First-principles data

2H-SnS2 in #164, -3.6% biaxial strain in (0001), no Poisson relaxation / revPBE+D3(BJ) / energy relative to the unstrained cell: 32.83 meV/atom / mean in-plane stress, positive in tension: -7.377 GPa
MoWO6 in #85, [100] axis strained by -2.25%, remaining dimensions unchanged / vdW-DF-cx / energy relative to the unstrained cell: 4.116 meV/atom / uniaxial stress, positive in tension: -4.514 GPa
Nb5N6 in #193, +2% biaxial strain in (11-20), no Poisson relaxation / r2SCAN meta-GGA (remark: doubtful) / energy relative to the unstrained cell: 17.78 meV/atom
MgCd3Te4 in P3m1, +3% uniaxial strain along [11-20] / PBE+D3 / energy relative to the unstrained cell: 3.020 meV/atom / uniaxial stress, positive in tension: 0.789 GPa